First-principles data

| Compound | Space group | Case | Theory | Remark | Result |
|---|---|---|---|---|---|
| Ti2Co2Al | P4/mbm | (100) surface, 13.5 Å film | vdW-DF3-opt2 | doubtful: it includes the strain energy of another functional's geometry | surface energy 2.40 J/m2 |
| TiSn₂(010) slab | Fddd | 9.7 Å film | r²SCAN | - | density of states within about 0.2 eV of the Fermi level 0.732 states/eV per atom |
| uranyl metaborate | C2 | 2D sheet, 1 layer | r2SCAN+D3(BJ) | - | calculated smallest direct gap 2.923 eV |
| Ba₂ZnGa₃Al₄ | P-4m2 | neutral Al-on-Ga antisite (4-fold site), 30-atom cell, from the pure elements | r²SCAN | - | formation energy 0.30 eV |